| Compound | Case | Method | Remark | E_seg (9th → 4th atomic layer, between the dimer rows), negative when favorable [eV] |
|---|---|---|---|---|
| biaxially strained H-passivated Si(001)-2×1 (ε = −3.0%) | neutral S atom on Si's site, 2.22 nm² cell | rev-vdW-DF2//r²SCAN+rVV10 | r2SCAN+rVV10 missed its lab check; a carrier lies partly on the slab's underside; includes a rearrangement of the surface; the dopant has lost some of that site's bonds | -0.14 |